Simulation summary

gas-phase reaction SiH[N(CH₃)₂]3 + GeH₄ → SiH₂[N(CH₃)₂]2 + GeH₃N(CH₃)₂ | PW6B95-D3(BJ)//ωB97X-D3(BJ) (remark: not checked against measurements) | activation enthalpy at 298 K (from separated reactants, singlet path) 128.2 kJ/mol
HfO₂/SiO₂ on a (110)-oriented silicon substrate, O atom (bonded to 1 Si at 1.63 Å and 2 Hf at 2.10 to 2.40 Å; 2.3 Å from the defect's centre; 0.3 Å into the amorphous HfO2 from the SiO2/HfO2 interface nearest the channel's upper face) at an O vacancy (charge 0; 0.9 Å into the amorphous HfO2 from the SiO2/HfO2 interface nearest the channel's upper face) in a stack | HSE (remark: one small model of the interface) | intrinsic-atomic-orbital (IAO) charge of O (ground state) -0.85 e
aqueous [Au(SO4)(OH)]²⁻, linear, singlet, ligand bound by 1 sulfuryl O; ligand, in any protonation state: sulfate | B3LYP-D4/C-PCM with no outer waters | bond length from Au to the ligand's sulfuryl O 2.055 Å | bond length from Au to hydroxide 2.010 Å
gaseous Si(NH2)(NMe2), name: amido(dimethylamido)silicon | G0W0@ωB97X-D3(BJ)//ωB97X-D3(BJ) | binding energy of occupied level 1 (counted from the highest, with levels of like energy grouped) 8.6 eV | binding energy of occupied level 2 (counted from the highest, with levels of like energy grouped) 8.9 eV | binding energy of occupied level 3 (counted from the highest, with levels of like energy grouped) 10.7 eV | binding energy of occupied level 4 (counted from the highest, with levels of like energy grouped) 12.8 eV | binding energy of occupied level 5 (counted from the highest, with levels of like energy grouped) 13.3 eV | binding energy of occupied level 6 (counted from the highest, with levels of like energy grouped) 14.0 eV
bare GaAs(110), C atom (bonded to 3 H and C; one of 4 alike) of intact adsorbed Si(OEt)4, coverage 0.74 per nm² | r²SCAN+rVV10 | bond length C-H 1.09 Å | bond length C-C 1.51 Å | height above the adsorbate-free surface's top heavy atom 3.0 Å
beta-Ga₂O₃, lithium–beryllium complex (Li_Ga–Be_Ga), charge 0, spin 1/2, on the Ga site with 4 O at a mean 1.84 Å and the Ga site with 4 O at a mean 1.84 Å, about C1 symmetry, nucleus: Ga with 4 O at 1.82 to 1.86 Å, 3.14 Å from the atom with the most spin | r²SCAN on HSE06 geometries (remark: the isotropic part lacks core polarization; in a test radical the isotropic part was over 25% off the all-electron value) | isotropic ⁶⁹Ga hyperfine coupling a -47.3 MHz | axial ⁶⁹Ga hyperfine coupling b (A∥ = a + 2b) 0.90 MHz
the reaction HCl* → Cl* + H* on Ni-terminated δ-Ni2Si(100) (axes b < a < c) precovered with 2.9 PF3 per nm², 1.05 nm² cell | harmonic transition-state theory on RPBE//rev-vdW-DF2 | log10 of the forward rate constant in s⁻¹ (200 °C) 12.7 | log10 of the forward rate constant in s⁻¹ (300 °C) 12.8 | log10 of the forward rate constant in s⁻¹ (400 °C) 12.8 | log10 of the backward rate constant in s⁻¹ (300 °C, per site at unit coverages) 4.3
antiferrodistortive SrTiO₃, manganese atom occupying a titanium lattice site (Mn_Ti), charge 0, spin 3/2, about C1 symmetry, nucleus: Mn with 6 O at 1.86 to 1.96 Å, part of the defect and with the most spin | PBEsol on HSE06 geometries (remark: transition-metal guests' couplings missed their lab check; some of the distortion may be the host's own; its structure isn't quite that of the measured centre; the orbital term is left out, and may be large) | isotropic ⁵⁵Mn hyperfine coupling a -117 MHz | axial ⁵⁵Mn hyperfine coupling b (A∥ = a + 2b) 0.87 MHz
reaction Ta(NH3)(Cp)* → Ta(Cp)* + NH3* on N-terminated ε-TaN(10-11) | harmonic transition-state theory on optB88-vdW//rev-vdW-DF2 (remark: the same calculation in rev-vdW-DF2 missed its lab check on barriers; the barrier may be far too high, as the path may not begin at the reactant's lowest pose) | log10 of the forward rate constant in s⁻¹ (200 °C) 7.2 | log10 of the forward rate constant in s⁻¹ (300 °C) 8.5 | log10 of the forward rate constant in s⁻¹ (400 °C) 9.5 | log10 of the backward rate constant in s⁻¹ (300 °C, per site at unit coverages) 1.1
β-Si3N4(0001) with 6.0 NH2 and 6.0 NH per nm², band of the C-H stretch of CH3 bonded to N (one mode per cell) at the reacting site after the step N-Hf(NH2)(NEtMe)2* + NH3 → N-Hf(NH2)2(NEtMe)* + HNEtMe (earlier: Hf(NEtMe)4 binds at N-H and loses NEtMe as HNEtMe, then NH3 replaces the grafted group's NEtMe with NH2, releasing HNEtMe), 1.5 nm² cell | r²SCAN+rVV10 (remark: the product may have lower forms) | mean length of the stretching bonds 1.102 Å | Cartesian force constant between the bond's two atoms (along the bond) 27.1 eV/Å²
anatase TiO₂ (space group I4₁/amd), nitrogen atom occupying an oxygen lattice site (N_O), net spin moment: 0 μB for charge +7, 1 μB for charge +6 | r²SCAN (remark: it has rearranged away from the named sites; the same atoms are lower as another defect; one charge is never the lowest (negative U); an unsure charge correction; the carrier changes its orbital on the way; from an extrapolated curve; such barriers missed their lab check, and real ones can be far lower) | classical capture barrier from the configuration-coordinate curves (electron capture at charge +7) 0.02 eV | Marcus capture barrier (electron capture at charge +7) 0.01 eV
amorphous In-Ga-Zn-O (In:Ga:Zn = 1:4:1), O atom (bonded to 1 In and 2 Ga; 3.40 Å from the defect) at an O vacancy (charge 0; the missing O was bonded to 1 In and 2 Ga; nearest metals In at 1.2 Å, Ga at 1.6 Å, Ga at 3.2 Å, Ga at 3.3 Å and Ga at 3.4 Å) | r²SCAN (remark: not checked against measurements; a learned potential made the glass; includes a lasting rearrangement of the glass; with the core hole its sign may differ) | initial-state O 1s binding-energy shift (relative to its element's mean in the defect-free film) 0.05 eV | initial-state O 1s binding-energy shift (relative to the same atom without the defect) -0.33 eV
the gas-phase abstraction IrH(PF3)4 + H → Ir(PF3)4 + H2 | PBE0-D3(BJ)//ωB97X-D3(BJ) (remark: the same calculation in ωB97M-V missed its lab check on activation energies; strong spin-orbit coupling is left out) | activation enthalpy at 298 K (from separated reactants, doublet path) -5.3 kJ/mol
Nb₃Al (space group Pm3̄n), unsupported (100) film with a thickness of 0.2 nm, made, 1-atomic-layer film, top and bottom Al/Nb-terminated, 300 K, current along whichever in-plane ⟨100⟩ axis conducts more | RPBE on rescaled r²SCAN geometries (remark: not checked against measurements; functionals differ widely on its moments) | ballistic conductance per width (Fermi level shifted by -0.2 eV) 2.78 G₀/nm | ballistic conductance per width (Fermi level shifted by -0.1 eV) 2.42 G₀/nm | ballistic conductance per width (Fermi level shifted by +0.1 eV) 3.65 G₀/nm | ballistic conductance per width (Fermi level shifted by +0.2 eV) 3.60 G₀/nm
the gas-phase dissociation Co(acac)(C2H4) → Co(C2H4) + acac, acac: acetylacetonato | r²SCAN-D4//ωB97X-D3(BJ) (remark: not checked against measurements; a ground state's spin is unsure) | bond dissociation energy at 0 K 4.77 eV
SnO2 (P42/mnm) with Mn on 4.17% of the Sn sites (1.1×10²¹ cm⁻³), periodic array of neutral dopants, at the undoped r2SCAN lattice, no spin-orbit coupling | TASK on r²SCAN geometries (remark: not checked against measurements) | mean energy of the lowest minority-spin Mn d level in the conduction band (above the valence band edge) 3.59 eV | bottom of the lowest minority-spin Mn d level in the conduction band (above the valence band edge) 3.32 eV | top of the lowest minority-spin Mn d level in the conduction band (above the valence band edge) 3.77 eV | filling of the lowest minority-spin Mn d level in the conduction band 0.0 % | share on Mn of the lowest minority-spin Mn d level in the conduction band 87 %